Simulation summary

[r²SCAN] trigonal SrCaMg2Sn2 [P-3m1]: states at the Fermi level per eV per atom of its element (Sr 4d) = 0.22, states at the Fermi level per eV per atom of its element (Ca 3d) = 0.12, states at the Fermi level per eV per atom of its element (Sn 5s) = 0.007, states at the Fermi level per eV per atom of its element (Sn 5p) = 0.11
[r2SCAN+rVV10] rhombohedral Y8GeSi3Te4 [R-3m]: states at the Fermi level per eV per atom of its element (Y 4d) = 0.14, states at the Fermi level per eV per atom of its element (Ge 4s) = 0.00, states at the Fermi level per eV per atom of its element (Ge 4p) = 0.13, states at the Fermi level per eV per atom of its element (Si 3p) = 0.12, states at the Fermi level per eV per atom of its element (Te 5s) = 0.00, states at the Fermi level per eV per atom of its element (Te 5p) = 0.055
[r²SCAN] Ti4AgBi [Cmmm]: states at the Fermi level per eV per atom of its element (Ti 3d) = 0.70, states at the Fermi level per eV per atom of its element (Ag 4d) = 0.036, states at the Fermi level per eV per atom of its element (Bi 6s) = 0.006, states at the Fermi level per eV per atom of its element (Bi 6p) = 0.070
[r2SCAN+rVV10] 3R-Nb2CS2: states at the Fermi level per eV per atom of its element (Nb 4d) = 0.41, states at the Fermi level per eV per atom of its element (C 2p) = 0.14, states at the Fermi level per eV per atom of its element (S 3p) = 0.27
[r²SCAN] Co7Rh [P-6m2]: states at the Fermi level per eV per atom of its element (Co 3d) = 0.68, states at the Fermi level per eV per atom of its element (Rh 4d) = 0.47
[r²SCAN] rock-salt tin monoarsenide [Fm-3m]: states at the Fermi level per eV per atom of its element (Sn 5s) = 0.13, states at the Fermi level per eV per atom of its element (Sn 5p) = 0.19, states at the Fermi level per eV per atom of its element (As 4s) = 0.024, states at the Fermi level per eV per atom of its element (As 4p) = 0.25
[r²SCAN] tetragonal LaCu4P3 [P4/nmm]: states at the Fermi level per eV per atom of its element (La 5d) = 0.19, states at the Fermi level per eV per atom of its element (La 4f) = 0.075, states at the Fermi level per eV per atom of its element (Cu 3d) = 0.064, states at the Fermi level per eV per atom of its element (P 3p) = 0.15
[r²SCAN] trigonal MgPd2Al2 [P-3m1]: states at the Fermi level per eV per atom of its element (Pd 4d) = 0.15, states at the Fermi level per eV per atom of its element (Al 3p) = 0.49
[r²SCAN] CoTe [P63/mmc]: states at the Fermi level per eV per atom of its element (Co 3d) = 0.41, states at the Fermi level per eV per atom of its element (Te 5s) = 0.007, states at the Fermi level per eV per atom of its element (Te 5p) = 0.18
[r²SCAN] rhombohedral Sr2Mg3Au6 [R-3c]: states at the Fermi level per eV per atom of its element (Sr 4d) = 0.46, states at the Fermi level per eV per atom of its element (Au 5d) = 0.041
[r²SCAN] orthorhombic Pt7InB2 [C222]: states at the Fermi level per eV per atom of its element (Pt 5d) = 0.40, states at the Fermi level per eV per atom of its element (In 5s) = 0.13, states at the Fermi level per eV per atom of its element (In 5p) = 0.17, states at the Fermi level per eV per atom of its element (B 2p) = 0.18
[r²SCAN] MgIn15Sn4 [P4/mmm]: states at the Fermi level per eV per atom of its element (In 5s) = 0.13, states at the Fermi level per eV per atom of its element (In 5p) = 0.29, states at the Fermi level per eV per atom of its element (Sn 5s) = 0.083, states at the Fermi level per eV per atom of its element (Sn 5p) = 0.47